First-principles data

r2SCAN+rVV10 gives a wurtzite GaN(0001) thin-film capacitor with its top and bottom V(110) electrodes shorted together (8 cation planes, bcc V electrodes strained to the film, single domain) (remark: not checked against measurements; an interface reacted; a band edge is near the Fermi level in r2SCAN+rVV10, so carriers may spill into the film) a zero-field OOP polarization of the mid-film geometry (layered-hexagonal ref.) of 136.7 μC/cm2 and an electric displacement at the centre of the film of 140.1 μC/cm2. r2SCAN+rVV10 predicts that tetragonal (P4mm) KNbO3(001) sandwiched between short-circuited Rh(001) electrodes (16 cation-plane slab terminated by NbO2 at the bottom and KO at the top, Rh electrodes (fcc) strained in-plane to the film, abrupt interfaces, single domain, P up (away from the bottom interface)) (remark: not checked against measurements; a band edge is near the Fermi level in r2SCAN+rVV10, so carriers may spill into the film) has an out-of-plane polarization of the mid-film structure, evaluated at zero field of 36.1 μC/cm2. r2SCAN+rVV10 predicts that a shorted FeCAP made of (001)-oriented Pca21 HfO2 and W(110) electrodes (8 cation planes thick, bcc W strained to fit the film, abrupt single-domain model, polarization counted from cubic fluorite, with 1/2 N added for each outermost cation at its top interface, polarized toward the top interface) (remark: not checked against measurements) has a Pz(mid-film structure) − Pz(cubic fluorite) at zero field of 55.7 μC/cm2, an electric displacement at the centre of the film of 56.2 μC/cm2, an out-of-plane strain εzz in the middle of the film (vs. bulk at the same in-plane lattice constants) of -0.1 % and a mean out-of-plane polar cation–anion off-centring in the bulk material of 0.29 Å. r2SCAN+rVV10 predicts that a shorted capacitor of polar (Pca21) ZrO2 (001) between Mo(110) electrodes (8 cation planes thick, bcc Mo strained to fit the film, abrupt single-domain model, polarization counted from cubic fluorite, with 1/2 O removed for each outermost cation at its top interface, polarized away from the top interface) (remark: not checked against measurements) has a Pz(mid-film structure) − Pz(cubic fluorite) at zero field of 54.2 μC/cm2, an electric displacement at the centre of the film of 54.4 μC/cm2, an out-of-plane strain εzz in the middle of the film (vs. bulk at the same in-plane lattice constants) of -0.1 % and a mean out-of-plane polar cation–anion off-centring in the bulk material of 0.29 Å. r2SCAN+rVV10 predicts that a wurtzite Al0.67Sc0.33N(0001) thin-film capacitor with its top and bottom Mo(110) electrodes shorted together (8 cation planes thick, ordered alloy with zigzag chains of the rarer cation, bcc Mo strained to fit the film, single domain, with Y in place of all the outermost cations at its top interface, polarized away from the top interface) (remark: not checked against measurements; carriers spilled into the film in r2SCAN+rVV10, so barriers and fields reflect a pinned band edge, not the interface) has a zero-field OOP polarization of the mid-film geometry (layered-hexagonal ref.) of 115.2 μC/cm2 and an electric displacement at the centre of the film of 121.0 μC/cm2.